DFT results

Mn2AsPO7 (space group Cm) was studied in r²SCAN+U, where its mean Mn spin magnetic moment including the spin polarization it induces equals 5 μ_B.
the strontium iron silicide SrFe2Si2 (space group I4/mmm) was studied in DFT-r2SCAN (remark: With all its spins parallel, the crystal lies 32 meV per spin above this order in r2SCAN, which is far less than in the model. So its spins don't follow the model, and none of these values can be relied on), where its mean Fe spin magnetic moment including the spin polarization it induces equals 1.99 μ_B.